When La substituting for Ca in Ca2TeF2 in I4/mmm (1 in 10) is calculated with SCAN, the total spin moment m<sub>s</sub> of the cell is 1 Bohr magnetons and the largest atomic spin magnetic moment is 0.319 Bohr magnetons.

We ran PBEsol+D3(BJ) on the ordered In<sub>0.5</sub>Ga<sub>0.5</sub>P(010) surface in Cm (8.0 Å film) (remark: doubtful: it includes the strain energy of another functional's geometry) and found that its surface energy σ is 1.0 J/m2.

When the Y<sub>3</sub>AgZn<sub>2</sub>(101) surface in P4/mmm (10.1 Å film) is calculated with r2SCAN+D3(BJ)-ATM, the work function Φ is 3.4 eV.

When Ti<sub>5</sub>NbC<sub>2</sub> in Pm is calculated with r2SCAN meta-GGA, the cell volume per atom is 15 Å3/atom.